Formula; System; Functional; Remark; Nuclear quadrupole coupling constant C_Q of ¹⁷O [MHz]
amorphous InGaZnO₄ quenched at 3 K/ps; "O atom (bonded to 1 In, 2 Ga and 1 Zn; 3.19 Å from the defect) at an O vacancy holding one H (charge +1; as H on metal; the missing O was bonded to 2 Ga and 2 Zn; nearest metals Zn at 1.6 Å, Zn at 2.2 Å, Ga at 2.3 Å, Ga at 2.6 Å and Ga at 3.5 Å)"; HSE06 on r2SCAN geometries; "such values missed their lab check; a learned potential made the glass"; -1.80